Computed values

HSE gives BaTiAs<sub>2</sub> (P6<sub>3</sub>/mmc, no. 194) an electronic density of states near the Fermi level (within about 0.2 eV) of 0.139 states/eV per atom.